- trigonal TiNb2Mo3N6 (space group P3m1, No. 156), [11-20], [1-100] shear strain component = +6.75%: PET-OMat-S (machine-learned potential) strain energy Es 22.08 meV per atom, shear stress τ 10.23 GPa